Computed values

compound  symmetry  system  method  result
monoclinic Al1 Bi2 O6 Sc1  P21/c, monoclinic  (010) surface plane, 8.4 Å slab  DFT (PBEsol)  mean distance to the nearest neighbour 1.990 Å; distance between the film's outermost nuclei 7.569 Å; shortest distance between two atoms 1.804 Å
monoclinic Be1 Cd2 Mg1 Te4  Cm, monoclinic  (010) surface plane, 8.8 Å slab  hybrid DFT (HSE06)  mean distance to the nearest neighbour 2.597 Å; distance between the film's outermost nuclei 7.599 Å; shortest distance between two atoms 2.383 Å
tetragonal Ni3 Ru1 Y4  P4/mmm, tetragonal  (110) surface plane, 11.8 Å slab  DFT (r2SCAN)  mean distance to the nearest neighbour 2.800 Å; distance between the film's outermost nuclei 9.646 Å; shortest distance between two atoms 2.690 Å
monoclinic Ca2 O8 Ti3  C2/m, monoclinic  (110) surface plane, 15.7 Å slab  hybrid DFT (HSE06)  mean distance to the nearest neighbour 1.936 Å; distance between the film's outermost nuclei 14.46 Å; shortest distance between two atoms 1.704 Å
tetragonal Hf3 N5 Ti2  I4/mmm, tetragonal  (110) surface plane, 8.8 Å slab  DFT (r2SCAN)  mean distance to the nearest neighbour 2.105 Å; distance between the film's outermost nuclei 6.763 Å; shortest distance between two atoms 1.989 Å
HfTiCu3  P4/nmm  (100) surface, 9.5 Å film  DFT (r2SCAN)  mean distance to the nearest neighbour 2.571 Å; distance between the film's outermost nuclei 8.050 Å; shortest distance between two atoms 2.496 Å
hexagonal Laves phase HfFe2  -  (10-10) surface plane, 12.6 Å slab  DFT (r2SCAN)  mean distance to the nearest neighbour 2.602 Å; distance between the film's outermost nuclei 11.49 Å; shortest distance between two atoms 2.412 Å
tetragonal Au3 V1  P4/nmm, tetragonal  (101) surface plane, 9.1 Å slab  DFT (r2SCAN)  mean distance to the nearest neighbour 2.636 Å; distance between the film's outermost nuclei 8.891 Å; shortest distance between two atoms 2.208 Å
SnS2  R-3m  sheet, 3 layers  HSE06+D3  mean distance to the nearest neighbour 2.558 Å; height between the outermost atoms 15.19 Å; mean spacing of the layers 6.140 Å
tetragonal In1 Sc2 Zr1  I-4m2, tetragonal  (100) surface plane, 6.5 Å slab  DFT (r2SCAN)  mean distance to the nearest neighbour 3.056 Å; distance between the film's outermost nuclei 4.446 Å; shortest distance between two atoms 3.000 Å
Ag5 Mg4 Zn1  -  (110) surface slab, thickness ≈ 9 Å, In substituted for the outermost Mg  DFT (PBEsol)  mean distance to the nearest neighbour 2.794 Å; height between the outermost atoms 7.392 Å; distance from a replaced site to the nearest atom of the rest of the film 2.807 Å
orthorhombic Ni2 Y1 Zn1  Pmma, orthorhombic  (001) surface plane, 13.0 Å slab  DFT (r2SCAN)  mean distance to the nearest neighbour 2.488 Å; distance between the film's outermost nuclei 10.85 Å; shortest distance between two atoms 2.410 Å